Computed values

compound & space group & system & functional & result \\
\hline
rhombohedral ordered Sc₀.₄Al₀.₂Ga₀.₄N & R3m & - & PET-OMat-S (machine-learned potential) & single-crystal elastic constant C44 87.69 GPa; νH 0.274; vL (polycrystal) 8.028 km/s; polycrystalline shear wave velocity 4.480 km/s; Debye temperature ΘD from the average sound velocity 684.2 K \\
monoclinic ordered Sn₀.₅Si₀.₅O₂ & P2₁ & at p = 5 GPa & PBEsol & a 4.043 Å; b 4.054 Å; cell parameter along the c axis 8.563 Å; crystal density 4.989 g/cm³; mean NN distance 1.779 Å; shortest Si–neighbor distance in the first coordination shell 1.642 Å \\